First-principles data

formula & space group & case & method & result \\
\hline
TaWMoS$_6$ & - & isolated sheet, biaxial strain ε$_∥$ = +1.2% & DFT (r2SCAN) & D(E) averaged from about 0.2 eV below to about 0.2 eV above E$_F$ 0.246 states/eV per atom; E$_{strain}$ 4.732 meV/atom; average in-plane stress (tensile positive) 2.000 N/m \\
monoclinic Hf$_3$NiSi$_4$ & Pm & using the Ti$_3$NiSi$_4$ cell parameters & DFT (PBE) & D(E) averaged from about 0.2 eV below to about 0.2 eV above E$_F$ 0.396 states/eV per atom \\